HfO6SnZn2 (space group R3), biaxially strained by +2% in the (0001) plane by PBEsol -> volume 11.7 Å³ per atom